| Compound | System | Method | Remark | Result |
|---|---|---|---|---|
| rearranged F-containing amorphous Al2O3 after adsorption of 1.8 HF/nm² | cell area 1.11 nm² | r2SCAN+rVV10 | a rebuilt layer, which a real surface needn't reach; one patch of a glass that a learned potential made | q_O from Bader analysis before modification, averaged over surface O that will bond to 2 added H -1.71 e; q_O from Bader analysis, averaged over surface O with 2 bonded added H, after modification -1.32 e; mean O–Al back-bond length before modification, for back bonds that stay intact, surface O bonded to 2 of the added H 1.830 Å; mean O–Al back-bond length after modification, intact back bonds of surface O bonded to 2 added H 1.938 Å |
| a 6-atom Au cluster on bare Si(100), with buckled dimers (p(2×2)) | lowest form found, unreacted with the surface | r2SCAN+rVV10 | this method missed its lab check; may include a change of the surface itself; a larger cell may hold a lower, longer shape; rests on an intact structure that is metastable against reacting with the surface | energy gain per atom on clustering of isolated adatoms (positive if clustering is favorable) 0.12 eV; binding energy of one atom to the rest of the adsorbed cluster, relative to an isolated adatom (positive if bound) 0.33 eV |
| O-deficient t-HfO2 (P42/nmc) with 3.12% of O sites vacant and uncompensated | constrained to polar-phase (001) (ε_biaxial = 0%), own most stable orientation, Hf32O62 per cell | r2SCAN | not checked against measurements; the tetragonal cell is distorted, and is tetragonal only on average | average ion-clamped dielectric constant ε_∞ 5.07 |
| amorphous oxide of Ga and Zn in the atomic ratio 1:1 | Zn atom (bonded to 5 O; 3.71 Å from the defect) at interstitial H (charge -1; as H on metal; nearest metals Zn at 1.6 Å, Ga at 2.6 Å, Zn at 2.6 Å, Zn at 3.0 Å and Ga at 3.1 Å) | LAK on r2SCAN geometries | such values missed their lab check; a learned potential made the glass; usually not the lowest form at this charge | C_Q(⁶⁷Zn) 15.4 MHz |
| the reaction TiCp2* + H* → Ti(Cp)* + CpH* on Si-terminated C54-TiSi2(111) | - | harmonic transition-state theory on r2SCAN+rVV10//rev-vdW-DF2 | the same calculation in rev-vdW-DF2 missed its lab check on barriers; the saddle is only one stage's, and another may be higher; DFT didn't follow the whole path | log10 of the forward rate constant in site⁻¹ s⁻¹ at 200 °C and unit coverages -7.4; log10 of the forward rate constant in site⁻¹ s⁻¹ at 300 °C and unit coverages -4.0; log10 of the forward rate constant in site⁻¹ s⁻¹ at 400 °C and unit coverages -1.7; log10 of the reverse rate constant in s⁻¹ at 300 °C, per site at unit coverages -6.1 |
| methylated amorphous SiO2 with 2.8 Si-CH3/nm² and 1.4 OH/nm² (model of SiOCH) | dicarbonyl(cyclopentadienyl)(ethyl)ruthenium adsorbed on a full inhibitor layer of (dimethylamino)trimethylsilane (bound by SiMe3(NMe2) + H* → SiC3H9* + C2H7N; 0.7 per nm²), A = 1.45 nm², P = 10 Pa | transition-state theory on rev-vdW-DF2//r2SCAN+rVV10 | not checked against measurements; one patch of a glass that a learned potential made; the slab may have a lower form; with estimated vibrations | log10 of the equilibrium fractional coverage by the intact molecule at 250 °C, ignoring reactions -9.4 |
| a free-standing (101) film of 8 cation layers cut from polar orthorhombic (Pca21) HfO2 | polar axis c, with 3 HF taken up on each face per 36 Å² cell | r2SCAN+rVV10 | not checked against measurements; it may have no barrier to the lower form; sensitive to the arrangement of H; only metastable | difference in vacuum energy level, positively poled face minus negatively poled face -2.07 eV; change in ionization potential relative to the bare film (from the bulk VBM, averaged over both surfaces) 0.80 eV |
| the gas-phase reaction CH2CHCHCH2 → CH2CHCCH + H2 | - | ωB97M(2)//PBE0-D3(BJ) | not checked against measurements | 298 K enthalpy of reaction 181.5 kJ/mol |
| freestanding (100)-oriented ZrO2 thin film 6 cation layers thick, cut from the ferroelectric orthorhombic Pca2_1 phase | polar c axis, coverage of 1 H2O per 26 Å² on each face | r2SCAN+rVV10 | not checked against measurements | surface stress f along the 5.06 Å cell axis (f > 0 for tension) -0.85 N/m; τ_⊥ (surface stress normal to the 5.06 Å cell edge, tension positive) -0.89 N/m; unsigned shear surface stress along the cell's 5.06 Å side 1.63 N/m |
| an isolated pair of neutral Zr and La atoms | lowest electronic state found, spin-unrestricted | scalar-relativistic r2SCAN | - | ⟨S²⟩ value at R = 0.8 Å 0.78; ⟨S²⟩ value at R = 0.9 Å 0.79; ⟨S²⟩ value at R = 1 Å 0.77; ⟨S²⟩ value at R = 1.1 Å 0.76; ⟨S²⟩ value at R = 1.2 Å 3.76; ⟨S²⟩ value at R = 1.3 Å 3.76 |
| tetragonal (P42/nmc) Hf0.5Zr0.5O2 with Sr on 6.25% of the cation sites and compensating vacancies on 3.12% of the O sites | clamped to the polar phase's (001) plane at -2% biaxial strain, in its own lowest orientation, one quasi-random Hf15Zr15Sr2O62 cell | r2SCAN+rVV10 | the tetragonal cell is distorted, and is tetragonal only on average | mean Bader charge on Sr atoms 1.60 e; mean Bader charge on Hf atoms 2.72 e; mean Bader charge on Zr atoms 2.69 e; mean Bader charge on O atoms -1.36 e |
| dissociation of adsorbed CH3NHCH2CH2 into adsorbed CH3NHCH2CH and H on the Ni/Si-terminated NiSi(111) surface | - | rev-vdW-DF2 | this method missed its lab check | forward barrier E_a,fwd, referenced to the adsorbed reactant 1.58 eV |
| In-Ga-Zn oxide (amorphous, 3:1:1 metal atomic ratio) | O atom (neighbours In at 2.01 Å (which has 5 O), In at 2.07 Å (5 O), In at 2.08 Å (6 O); 2.83 Å from the defect) at an O vacancy (charge 0; the missing O was bonded to 3 In; nearest metals In at 1.7 Å, In at 1.8 Å, In at 2.2 Å, In at 3.2 Å and Ga at 3.6 Å), broadened by 1 eV, energy scale aligned to the experimental peak of ZnO | r2SCAN with a full core hole | such values missed their lab check; a learned potential made the glass | O K-edge absorption onset at a cross section of 0.25 Mb 531.06 eV; intensity-weighted mean energy of the O K-edge absorption (528–548 eV) 538.67 eV; photon energy of the 1st of 4 absorption maxima at the oxygen K edge 533.3 eV; O K-edge XAS peak position (peak 2 of 4) 535.7 eV; energy position of peak 3 of 4 in the O K-edge absorption spectrum 537.9 eV; photon energy of the 4th of 4 absorption maxima at the oxygen K edge 540.3 eV |
| EtNH2 adsorbed on hydroxylated anatase TiO2(001), with 4.7 terminal OH per nm² | coverage 0.78 per nm², reacted: C2H8N (with H from the surface, unbound) | RPBE-D3//r2SCAN+rVV10 | not checked against measurements; the real surface's reconstruction is left out; other products may be lower | adsorption energy of the reacted state relative to the gas-phase molecule (negative if exothermic) -1.27 eV |
| N/Ti-terminated TiN(100) bearing a Cp adlayer | A = 1.07 nm² | rev-vdW-DF2 | not checked against measurements | average formation energy per adsorbate at a coverage of 0.9 nm⁻², relative to gas-phase CH4 and H2 4.79 eV; average formation energy per adsorbate at a coverage of 1.9 nm⁻², relative to gas-phase CH4 and H2 4.76 eV; average formation energy per adsorbate at a coverage of 2.8 nm⁻², relative to gas-phase CH4 and H2 4.73 eV; average formation energy per adsorbate at a coverage of 3.7 nm⁻², relative to gas-phase CH4 and H2 5.13 eV |
| the reaction CH3C(O)CHC(CH2)O* → CH3CCHC(CH2)O* + O* on Co/Si-terminated CoSi(100) precovered with 15.4 Si per nm² | 1.17 nm² cell | rev-vdW-DF2 | not checked against measurements; the surface itself rearranges; an adsorbed state may be short-lived | ΔE_rxn (species adsorbed separately) -1.17 eV |